First-principles data

pristine bixbyite-type Y₂O₃(111), F atom (bonded to 3 Y of the surface) of reacted MoF6 (split into F5Mo (on O and Y) and F (on Y)), areal coverage of 0.52 per square nanometer
functional: PBEsol ΔSCF on r2SCAN+rVV10 geometries
remark: its lab check passed, but had no case like this; other products may be lower
core-level F 1s binding energy (from the vacuum level of the adsorbate-free surface, calibrated to one measured line): 688.72 eV

bare (0001) surface of α-Al₂O₃, F atom (bonded to S, and to Al of the surface) of intact adsorbed SF4, areal coverage of 0.73 per square nanometer
functional: HSE06 ΔSCF on r2SCAN+rVV10 geometries
remark: its lab check passed, but had no case like this; partly dissociated, with a bond stretched by over 18%; at best metastable, as a reacted form is lower; less sure, as electrons probably drifted into a level that the hole pulls down
core-level F 1s binding energy (from the vacuum level of the adsorbate-free surface, calibrated to one measured line): 692.79 eV